r2SCAN gives ZnIn [I4₁/amd] a volumetric mass density of 7.413 g/cm^3, an average nearest-neighbour interatomic distance of 2.963 Å, a unit cell dimension a of 4.191 Å, a lattice parameter c of 9.194 Å and an average distance from the Zn site to its 12 nearest neighbors of 3.061 Å. PBEsol gives Ca₂HgNBi [P4/mmm] a volumetric mass density of 7.704 g/cm^3, an average nearest-neighbour interatomic distance of 2.562 Å, a unit cell dimension a of 4.852 Å, a lattice parameter c of 4.612 Å and an average distance from the Bi site to its 12 nearest neighbors of 3.375 Å.